Crystal  Symmetry  System  Functional  Result
C4 N5 Se3  P1̄, no. 2  -  rVV10  density of states N(E) averaged over approximately E_F ± 0.4 eV 0.188 states/eV per atom
reidite (zirconium silicate)  -  pressurized to 16 GPa  DD-r2SCANH  calculated minimum direct band gap 7.239 eV; optical transition energy (median) 12.99 eV
Au1 Bi1 Te1  C2/c, no. 15  -  hybrid DFT (HSE06)  calculated band-gap energy 0.48 eV
Cu2 Fe3 Pt3  Cmmm, no. 65  -  hybrid DFT (HSE06)  net magnetization 1.39 Bohr magnetons per atom